* W3MoS2Se6 (space group P3m1), -2% uniaxial strain along [1-100]: PBE+D3(BJ) volume 18.9 Å³/atom
* vanadium rhenium telluride (VReTe<sub>4</sub>) (space group P-6m2, No. 187), under an applied pressure of 0.5 GPa: DFT (PBEsol) net moment 0.16 μB/atom
* hafnium manganese silicide (HfMnSi<sub>2</sub>) (space group Immm, No. 71): DFT (PBE) net moment 0.00 μB/atom
* CdMnSeTe (space group Cm, No. 8): DFT (PBEsol) largest spin moment on one atom 3.945 μB
* ordered Ta<sub>0.25</sub>Nb<sub>0.75</sub>N (space group R-3m, No. 166), under an applied pressure of 5 GPa: PET-MAD-S 1.6 (machine-learned potential) volume 10.6 Å³/atom
* ordered Cd<sub>0.6</sub>Zn<sub>0.4</sub>S<sub>0.6</sub>Se<sub>0.4</sub> (space group Cm, No. 8), uniaxial [001] strain of +2.25%, laterally clamped: DFT (PBEsol) calculated band gap 0.86 eV
* barium aluminum tin oxide (BaAl<sub>2</sub>SnO<sub>6</sub>) (space group R32, No. 155), under an applied pressure of 3 GPa: rigid-ion Morse (force field) volume 10.9 Å³/atom
* ScBN<sub>2</sub> (space group P-6m2, No. 187): DFT (r2SCAN) (remark: doubtful: it includes the strain energy of another functional's geometry) energy of formation 0.02 eV/atom